HSE run on β′-TiNi2Al finished: density of states within about 0.2 eV of the Fermi energy = 0.625 states/eV per atom, mean magnitude of the group velocity on the Fermi surface = 3.843 10⁵ m/s
GGA-PBEsol run on Mg2Pt2ZnIn (P-4m2) finished: density of states within about 0.2 eV of the Fermi energy = 0.412 states/eV per atom, Voigt–Reuss–Hill shear modulus = 15.90 GPa, aggregate Young's modulus Y (VRH) = 45.10 GPa, elastic stiffness constant C11 = 116.9 GPa, elastic stiffness constant C12 = 81.99 GPa, elastic stiffness constant C13 = 77.25 GPa
mBEEF run on Pd4CuIn5 (P3m1), +2% biaxial strain in the (0001) plane finished: density of states within about 0.2 eV of the Fermi energy = 0.412 states/eV per atom
r²SCAN run on YPt2B2C (I4/mmm), +2% uniaxial strain along [001] finished: density of states within about 0.2 eV of the Fermi energy = 0.351 states/eV per atom, strain energy = 5.045 meV per atom, uniaxial stress (+ tensile, − compressive) = 6.296 GPa
optB86b-vdW run on Sc5Co4Pd (P4/mmm) finished: density of states within about 0.2 eV of the Fermi energy = 0.549 states/eV per atom
DFT-LDA run on Pd2S3 (R-3) finished: density of states within about 0.2 eV of the Fermi energy = 0.409 states/eV per atom
DFT-LDA run on HfNbSeTe3 (Pm) finished: density of states within about 0.2 eV of the Fermi energy = 0.538 states/eV per atom
SCAN run on Nb4W5 (P-3m1) finished: density of states within about 0.2 eV of the Fermi energy = 0.498 states/eV per atom
GGA-PBEsol run on RuB (Immm) finished: density of states within about 0.2 eV of the Fermi energy = 0.295 states/eV per atom, mean magnitude of the group velocity on the Fermi surface = 6.385 10⁵ m/s, Voigt–Reuss–Hill shear modulus = 157.7 GPa, aggregate Young's modulus Y (VRH) = 404.9 GPa, Voigt-Reuss-Hill Poisson ratio ν_VRH = 0.284, longitudinal acoustic velocity (polycrystalline average) = 7.543 km/s
GGA-PBEsol run on 1T-TiSe2 (P-3m1) finished: density of states within about 0.2 eV of the Fermi energy = 0.330 states/eV per atom, mean magnitude of the group velocity on the Fermi surface = 3.638 10⁵ m/s
r²SCAN run on MgAu8 (I4/mmm), on the lattice of MgPt8 finished: density of states within about 0.2 eV of the Fermi energy = 0.282 states/eV per atom
rSCAN run on CdSe (Fm-3m) (remark: doubtful: the average over energy may be far from the value at the Fermi level itself, and can even change the other way) finished: density of states within about 0.2 eV of the Fermi energy = 0.184 states/eV per atom
GGA-PBEsol run on Cr5Ir (P4/mmm) finished: density of states within about 0.2 eV of the Fermi energy = 1.038 states/eV per atom, degree of spin polarisation around EF = 1.93 %, largest atomic spin magnetic moment = 0.143 μB
GGA-PBEsol run on MgSn2Sb2 (Cmc21) finished: density of states within about 0.2 eV of the Fermi energy = 0.297 states/eV per atom
BLYP run on IrRu (P-3m1) finished: density of states within about 0.2 eV of the Fermi energy = 1.120 states/eV per atom
DFT-LDA run on Nb3Ta5 (P4/mmm) finished: density of states within about 0.2 eV of the Fermi energy = 1.409 states/eV per atom
N12 run on VCu3 (Fm-3m) finished: density of states within about 0.2 eV of the Fermi energy = 0.572 states/eV per atom, mean magnitude of the group velocity on the Fermi surface = 2.624 10⁵ m/s, Voigt–Reuss–Hill shear modulus = 58.96 GPa, aggregate Young's modulus Y (VRH) = 157.1 GPa, Voigt-Reuss-Hill Poisson ratio ν_VRH = 0.332, longitudinal acoustic velocity (polycrystalline average) = 5.294 km/s
HSE run on TaVGe (Imma), -2.4% uniaxial strain along [100], other dimensions held finished: density of states within about 0.2 eV of the Fermi energy = 0.404 states/eV per atom, strain energy = 10.41 meV per atom, uniaxial stress (+ tensile, − compressive) = -9.315 GPa
GAM run on Pt4Si (P4/nmm) finished: density of states within about 0.2 eV of the Fermi energy = 0.546 states/eV per atom
GGA-PBEsol run on LaYMgAl (P4mm) finished: density of states within about 0.2 eV of the Fermi energy = 0.872 states/eV per atom, mean magnitude of the group velocity on the Fermi surface = 2.188 10⁵ m/s
HSE run on L10 NiFe, +1.12% shear strain between [100] and [001] finished: density of states within about 0.2 eV of the Fermi energy = 0.371 states/eV per atom, degree of spin polarisation around EF = -48.38 %, largest atomic spin magnetic moment = 3.041 μB; vs observed: unstrained Fe0.5Ni0.5 (alloy, Fm-3m): ordered moment 2.6 μB (for Fe, neutron diffraction and magnetometry)
optB88-vdW run on full-Heusler TiRu2Si, +1% uniaxial strain along [110], other dimensions held finished: density of states within about 0.2 eV of the Fermi energy = 0.025 states/eV per atom, strain energy = 1.657 meV per atom, uniaxial stress (+ tensile, − compressive) = 3.770 GPa
r2SCAN-L run on Ba3SrMg4 (P4/mmm), +1.5% uniaxial strain along [001] finished: density of states within about 0.2 eV of the Fermi energy = 0.909 states/eV per atom
WC run on Y2O (P-3m1) finished: density of states within about 0.2 eV of the Fermi energy = 1.080 states/eV per atom, mean magnitude of the group velocity on the Fermi surface = 2.739 10⁵ m/s